Computed values

NbPtCu2Ni2 in Imm2 was studied in r2SCAN+rVV10, where its near-Fermi-level density of states (DOS, window half-width ≈ 0.4 eV) equals 0.578 states/eV per atom.
The point defect V_Ba⁰ in Ba3Bi4O12 in Im-3 (38-site supercell) was studied in optPBE-vdW, where its near-Fermi-level density of states (DOS, window half-width ≈ 0.4 eV) equals 0.151 states/eV per atom.
TiAuZnGa in Pmmm was studied in HSE06, where its near-Fermi-level density of states (DOS, window half-width ≈ 0.4 eV) equals 0.452 states/eV per atom.
The point defect Y_Ti in B11 TiAu in P4/nmm (substitution level 1/16) was studied in HSE06, where its near-Fermi-level density of states (DOS, window half-width ≈ 0.4 eV) equals 0.422 states/eV per atom.
Within LAK, Li2CdGe in Fm-3m is found to have a near-Fermi-level density of states (DOS, window half-width ≈ 0.4 eV) of 0.243 states/eV per atom.
Within optB88-vdW, the point defect Ga_Al (site 2 of 3) in FeAl6 in Cmcm (substitution level 1/24) is found to have a near-Fermi-level density of states (DOS, window half-width ≈ 0.4 eV) of 0.345 states/eV per atom.
Within PBEsol, the point defect La_Rh⁰ in La4Rh in I4_1/amd (30-site supercell) is found to have a near-Fermi-level density of states (DOS, window half-width ≈ 0.4 eV) of 1.258 states/eV per atom.
Within r2SCAN, the point defect V_Ge⁰ (site 1 of 3) in La2Cu3PtGe4 in P-4m2 (30-site supercell) is found to have a near-Fermi-level density of states (DOS, window half-width ≈ 0.4 eV) of 0.431 states/eV per atom.
The point defect Ge_As (site 3 of 4) in ordered In1.5Al1.5NAs2 in P3m1 (substitution level 1/12) was studied in r2SCAN+SOC, where its near-Fermi-level density of states (DOS, window half-width ≈ 0.4 eV) equals 0.117 states/eV per atom.
Ti2Ru3Ir3Al4 in Imm2 was studied in rev-vdW-DF2, where its near-Fermi-level density of states (DOS, window half-width ≈ 0.4 eV) equals 0.275 states/eV per atom.
The point defect Sn_Ge in Si7C5Ge2 in Imm2 (substitution level 1/4) was studied in LDA, where its near-Fermi-level density of states (DOS, window half-width ≈ 0.4 eV) equals 0.152 states/eV per atom.
Within r2SCAN, TaNbVWTe8 in Cm is found to have a near-Fermi-level density of states (DOS, window half-width ≈ 0.4 eV) of 0.395 states/eV per atom, a degree of spin polarisation around EF of -6.05 % and a largest atomic spin magnetic moment of 1.612 μ_B.
ordered Hf0.5Ti0.5Ni2 in F-43m was studied in LDA, where its near-Fermi-level density of states (DOS, window half-width ≈ 0.4 eV) equals 1.188 states/eV per atom.
CaLa2Ag6 in P6/mmm was studied in PBEsol, where its near-Fermi-level density of states (DOS, window half-width ≈ 0.4 eV) equals 0.697 states/eV per atom.
The point defect Mn_Cu (next to 8 Cu and 4 Ni) in NiCu3 in P4/mmm (substitution level 1/24) was studied in PBEsol, where its near-Fermi-level density of states (DOS, window half-width ≈ 0.4 eV) equals 0.695 states/eV per atom, its degree of spin polarisation around EF equals -3.11 %, its total magnetization of the cell equals 4.08 μ_B and its largest atomic spin magnetic moment equals 3.207 μ_B.
Within PBEsol, the point defect Au_Ag in RhAgF6 in R-3 (substitution level 1/4) is found to have a near-Fermi-level density of states (DOS, window half-width ≈ 0.4 eV) of 0.664 states/eV per atom, a degree of spin polarisation around EF of -40.87 %, a total magnetization of the cell of 7.971 μ_B and a largest atomic spin magnetic moment of 0.797 μ_B.
Within LDA, V2CoAl in I4/mmm is found to have a near-Fermi-level density of states (DOS, window half-width ≈ 0.4 eV) of 1.022 states/eV per atom, a degree of spin polarisation around EF of -0.22 % and a largest atomic spin magnetic moment of 0.078 μ_B.
Within PBEsol, the point defect Cd_In (next to 6 Cu) in CoCuIn2 in P6/mmm (substitution level 1/18) is found to have a near-Fermi-level density of states (DOS, window half-width ≈ 0.4 eV) of 0.716 states/eV per atom, a degree of spin polarisation around EF of -49.92 % and a largest atomic spin magnetic moment of 1.044 μ_B.
The point defect Sb_V (12-fold site) in V3B2 in P4/mbm (substitution level 1/18) was studied in LDA, where its near-Fermi-level density of states (DOS, window half-width ≈ 0.4 eV) equals 0.405 states/eV per atom.
The point defect Cl_C (site 2 of 3) in Ti8C5 in R-3m (x_Cl = 20%) was studied in SCAN, where its near-Fermi-level density of states (DOS, window half-width ≈ 0.4 eV) equals 0.493 states/eV per atom.
Within r2SCAN, Mn substituting for Si (site 3 of 3) in Mg9Si5 in P63/m (1 in 10) is found to have a near-Fermi-level density of states (DOS, window half-width ≈ 0.4 eV) of 0.249 states/eV per atom, a degree of spin polarisation around EF of -28.74 %, a total magnetization of the cell of 4.511 μ_B and a largest atomic spin magnetic moment of 4.319 μ_B.
The point defect In_Au in BaAu3Ga2 in P6/mmm (substitution level 1/18) was studied in HSE06, where its near-Fermi-level density of states (DOS, window half-width ≈ 0.4 eV) equals 0.370 states/eV per atom.
The point defect V_Mg⁰ (next to 4 Pd) in Mg4Pd2Sn5 in P2/m (33-site supercell) was studied in HSE06, where its near-Fermi-level density of states (DOS, window half-width ≈ 0.4 eV) equals 0.326 states/eV per atom.
The point defect Ni_Rh in Mg2RhSn in P6_3/mmc (substitution level 1/8) was studied in r2SCAN, where its near-Fermi-level density of states (DOS, window half-width ≈ 0.4 eV) equals 0.325 states/eV per atom.
Within HSE06, Au substituting for Pt (site 2 of 4) in MnFe3Pt4Ni8 in Pmm2 (25% Au) is found to have a near-Fermi-level density of states (DOS, window half-width ≈ 0.4 eV) of 0.226 states/eV per atom, a degree of spin polarisation around EF of -18.87 %, a total magnetization of the cell of 22.27 μ_B and a largest atomic spin magnetic moment of 4.009 μ_B.
Y2Rh3Au in R-3m was studied in HSE06, where its near-Fermi-level density of states (DOS, window half-width ≈ 0.4 eV) equals 0.613 states/eV per atom.
Within PBEsol, a neutral Ge vacancy (site 3 of 4) in Sn3Ge4C in P3m1 (32-atom cell) is found to have a near-Fermi-level density of states (DOS, window half-width ≈ 0.4 eV) of 0.265 states/eV per atom.
Within r2SCAN, Mn2Al5Cd7 in C2 is found to have a near-Fermi-level density of states (DOS, window half-width ≈ 0.4 eV) of 0.426 states/eV per atom, a degree of spin polarisation around EF of -20.07 % and a largest atomic spin magnetic moment of 3.449 μ_B.
The point defect N_i⁰ in 1T-platinum diselenide (27-site supercell) was studied in rVV10, where its near-Fermi-level density of states (DOS, window half-width ≈ 0.4 eV) equals 0.263 states/eV per atom.
Within r2SCAN, Y4Ga3Au in Cm is found to have a near-Fermi-level density of states (DOS, window half-width ≈ 0.4 eV) of 0.790 states/eV per atom, a Voigt–Reuss–Hill shear modulus of 36.82 GPa, an isotropic Young's modulus in the Voigt–Reuss–Hill (VRH) scheme of 94.87 GPa, a highest phonon frequency at q = 0 for the cell used in the calculation of 199.9 cm-1, a Voigt-Reuss-Hill Poisson ratio ν_VRH of 0.288 and a longitudinal wave velocity of the polycrystalline aggregate of 4.334 km/s.
Within r2SCAN, the point defect Al_In (14-fold site) in LaY2In3 in P4/mmm (substitution level 1/12) is found to have a near-Fermi-level density of states (DOS, window half-width ≈ 0.4 eV) of 0.559 states/eV per atom.
Within TASK, a neutral In vacancy (next to 3 N) in In3Ga3N4As2 in Cm (36-atom cell) is found to have a near-Fermi-level density of states (DOS, window half-width ≈ 0.4 eV) of 0.068 states/eV per atom.